First-principles data

* rutile titanium dioxide [P42/mnm], Zn-for-Ti substitution, charge -1, spin 1/2, about Cs symmetry, nucleus: Ti with 6 O at 1.85 to 2.09 Å, 2.09 Å from the atom with the most spin: r²SCAN on HSE06 geometries (remark: this charge is never the stable one; in a test radical the isotropic part was over 25% off the all-electron value) isotropic ⁴⁷Ti hyperfine coupling a 4.50 MHz, axial ⁴⁷Ti hyperfine coupling b (A∥ = a + 2b) -0.26 MHz